Simulation summary

LAK on r²SCAN geometries gives an In atom (neighbours O at 2.15, 2.20, 2.27, 2.28, 2.32 and 2.42 Å; nearest metal Zn at 3.16 Å; 2.58 Å from the defect) at an O vacancy (charge +1; the missing O was bonded to 3 In and 1 Zn; nearest metals In at 2.1 Å, Zn at 2.2 Å, In at 2.6 Å, In at 3.1 Å and In at 3.3 Å) in amorphous InGaZnO4 (cooled at 3 K/ps) (remark: a learned potential made the glass; it may ionize in a larger cell; this form is never the stable one in HSE06) a s-orbital spin population in the atom's PAW sphere of 0.017 electrons, an atomic p spin population (PAW sphere) of 0.004 electrons and a local d spin magnetization in the PAW sphere of 0.001 electrons.